Calculated properties

Crystal & Symmetry & Method & Magnetic moment [μB/atom] \\
\hline
CuNbSi$_2$ & P4/nmm, no. 129 & DFT-r2SCAN & 0.00 \\
indium monoxide (InO) & Pm-3m, no. 221 & DFT-r2SCAN & 0.00 \\
MnSn & P6/mmm & DFT-r2SCAN & 0.00 \\
Mn3Nb6O11 & P-3m1 & DFT-r2SCAN & 0.00 \\